Simulation summary

We ran rev-vdW-DF2 on Ru(CH2CHCHCH2)(CO)3 adsorbed on Ru(0001) precovered with 1.9 CH2CHCHCH2 per nm² (1.59 nm² cell) (remark: a ligand is bound by another atom than usual) and found that its longest C-O bond length within the adsorbate is 1.26 Å and its Ru-O bond length within the adsorbate is 2.23 Å.
We ran HSE06 ΔSCF on r2SCAN geometries on a Ga atom (neighbours O at 1.80, 1.81, 2.03 and 2.03 Å; nearest metal Ga at 2.76 Å; 2.16 Å from the defect) at an O vacancy (charge +2; the missing O was bonded to 3 Ga; nearest metals Ga at 2.2 Å, Ga at 2.3 Å, Ga at 2.3 Å, Ga at 3.4 Å and In at 3.4 Å) in a-InGaO (In:Ga = 1:5) (remark: not checked against measurements; a learned potential made the glass; without the cell's charged background, about 0.2 eV higher per unit of positive charge) and found that its core-level Ga 2p binding-energy shift (relative to its element's mean in the defect-free film) is 0.64 eV.
When the dissociation of adsorbed CH3OH into adsorbed CH2OH and H on C6H6-precovered Mo(321) (1.2 C6H6 per nm²) (1.67 nm² cell) is calculated with harmonic transition-state theory on rev-vdW-DF2 (remark: this method missed its lab check on clean surfaces' barriers), the log10 of the forward rate constant in s⁻¹ (200 °C) is 6.8, the log10 of the forward rate constant in s⁻¹ (300 °C) is 7.7, the log10 of the forward rate constant in s⁻¹ (400 °C) is 8.4 and the log10 of the backward rate constant in s⁻¹ (300 °C, per site at unit coverages) is 1.5.
We ran r2SCAN-D4//PBE0-D3(BJ) on the gas-phase reaction cyclo[CH2CH2CHCHCHCHCHCH] → cyclo[CCCH2CH2CHCHCHCH] + H2 (remark: not checked against measurements) and found that its reaction enthalpy at 298 K is 137.5 kJ/mol.
When fluorine loss from adsorbed TiF4 (TiF4* → TiF3* + F*) on the Si-terminated C54-TiSi2(111) slab carrying 8.8 preadsorbed CH3/nm² (1.36 nm² cell) is calculated with rev-vdW-DF2 (remark: this method missed its lab check on clean surfaces' barriers; the surface itself rearranges; the layer rearranges into a higher form than its reference, and a lower one may exist; may include a further rebuilding of the surface; DFT didn't follow the whole path), the activation barrier from the adsorbed reactant is 1.35 eV, the energy of the transition state relative to the gas-phase reactant is 1.06 eV and the energy of the transition state less that on the clean surface, both relative to the gas is 1.11 eV.
When gaseous Fe(C4H6)(CO) (name: (butadiene)(carbonyl)iron) is calculated with CCSD(T)//ωB97X-D3(BJ) (remark: not checked against measurements), the vertical ionization energy is 7.19 eV, the adiabatic ionization energy is 6.76 eV and the vertical electron affinity is 0.48 eV.
When isolated Ta(ads) on biaxially strained Ti(0001) (ε = −1.5%, compressive) is calculated with PBEsol (remark: the same calculation in r2SCAN+rVV10 missed its lab check on metal adatoms; the program warned about an electronic state; functionals disagree on its spin), the adsorption energy from the free atom (negative if bound) is -6.972 eV.
When a Zn atom (bonded to 4 O; to 5 O without the defect; 2.24 Å from the defect) at an O vacancy holding one H (charge +1; as H on metal; the missing O was bonded to 3 In and 1 Zn; nearest metals In at 2.0 Å, Zn at 2.2 Å, In at 2.2 Å, In at 2.7 Å and Zn at 3.3 Å) in a-InZnO (In:Zn = 2:1) is calculated with r2SCAN (remark: not checked against measurements; a learned potential made the glass; without the cell's charged background, about 0.2 eV higher per unit of positive charge; with the core hole its sign may differ), the initial-state Zn 1s binding-energy shift (relative to its element's mean in the defect-free film) is 0.14 eV and the initial-state Zn 1s binding-energy shift (relative to the same atom without the defect) is 0.51 eV.
We ran HSE06 ΔSCF on r2SCAN+rVV10 geometries on an N atom (bonded to 2 H and C, and to Al of the surface; donating an H bond to O) of intact adsorbed aniline on clean (1-102) face of Al2O3 in the alpha phase (coverage 0.82 per nm²) and found that its core-level N 1s binding energy (from the vacuum level of the adsorbate-free surface, calibrated to one measured line) is 405.89 eV.
When the band of the Si-H stretch of SiH bonded to three Si (4 modes per cell) at the reacting site before the step Si-H* + Hf(OMe)4 → Si-Hf(OMe)3* + MeOH on H–Si(100)(2×1) with one Si–H bond per dimer atom (1.2 nm² cell) is calculated with rev-vdW-DF2 (remark: not checked against measurements), the infrared intensity (per cell, field normal to the surface) is 69 km/mol.
When a Si atom (bonded to 3 H and Si; 1.5 Å above the adsorbate-free surface's top heavy atom) of intact adsorbed Si2H6 on HfO2(-111) (monoclinic, fluorinated, F coverage 18.3 nm⁻²) (coverage 0.76 per nm²) is calculated with r2SCAN ΔSCF on r2SCAN+rVV10 geometries (remark: its lab check passed, but had no case like this; the surface is metastable, as it has a lower form), the core-level Si 2p3/2 binding energy (from the vacuum level of the adsorbate-free surface, calibrated to one measured line) is 106.63 eV.
When [Mo(C2H6O7P2)(H2O)4]+ (solvent: water) (octahedral, quartet, ligand bound by 2 phosphoryl O, protonated at alcohol O and phosphoryl O ×2; ligand, in any protonation state: 1-hydroxyethane-1,1-diphosphonate) is calculated with ωB97M-V/SMD//B3LYP-D4 with no outer waters, the HOMO energy is -8.845 eV, the LUMO energy (may be a diffuse state) is 0.464 eV, the continuum solvation energy is -438.5 kJ/mol and the dipole moment (about the center of mass) is 22.87 D.